Crystal & Symmetry & Theory & Remark & Energy of formation [eV/atom] \\
\hline
CoFeNiPt & Pmmm & r²SCAN & doubtful: it includes the strain energy of another functional's geometry & -0.2 \\